Computed values

r²SCAN gives mercury incorporated on the gallium sublattice in Ga$_{4}$InP$_{5}$ in I$\bar{4}$ (substitution level 1/12) a theoretical maximum gap around the Fermi energy of 1.730 eV and a theoretical HOMO-LUMO energy gap ΔE$_{HL}$ of 0.000 eV.
HISS gives Al$_{2}$AsP in P3m1 a theoretical maximum gap around the Fermi energy of 2.639 eV and a theoretical HOMO-LUMO energy gap ΔE$_{HL}$ of 2.639 eV.
HISS gives Bi$_{3}$S$_{6}$Sc in P2$_{1}$/m a theoretical maximum gap around the Fermi energy of 1.831 eV and a theoretical HOMO-LUMO energy gap ΔE$_{HL}$ of 1.831 eV.
r2SCAN+rVV10 predicts that a neutral lithium interstitial in Cu$_{2}$MnSe$_{4}$Si in I$\bar{4}$2m (32-atom simulation cell) has a theoretical maximum gap around the Fermi energy of 0.670 eV and a theoretical HOMO-LUMO energy gap ΔE$_{HL}$ of 0.000 eV.
HISS predicts that a neutral fluorine vacancy defect (next to 2 Ca, 8 F, 1 La and 1 Na) in CaF$_{6}$LaNa in P3 (27-atom simulation cell) has a theoretical maximum gap around the Fermi energy of 7.543 eV, a theoretical HOMO-LUMO energy gap ΔE$_{HL}$ of 1.717 eV, a net spin magnetization integrated over the cell of 1 Bohr magnetons and a largest on-site spin moment of 0.083 Bohr magnetons.
r2SCAN+rVV10 predicts that F$_{8}$Sn$_{3}$ in P2$_{1}$/c has a theoretical maximum gap around the Fermi energy of 3.764 eV and a theoretical HOMO-LUMO energy gap ΔE$_{HL}$ of 3.764 eV.
OFR2 gives zirconium incorporated on the scandium sublattice (site 3 of 4) in GaN$_{4}$Sc$_{3}$ in Pmmm (x_Zr = 16.7%) a theoretical maximum gap around the Fermi energy of 0.326 eV and a theoretical HOMO-LUMO energy gap ΔE$_{HL}$ of 0.000 eV.
AM05 gives Bi substituting for Ca (next to 5 Br and 1 Cl) in Ca2Br3Cl in Pm (1 in 8) a theoretical maximum gap around the Fermi energy of 2.161 eV and a theoretical HOMO-LUMO energy gap ΔE$_{HL}$ of 0.759 eV.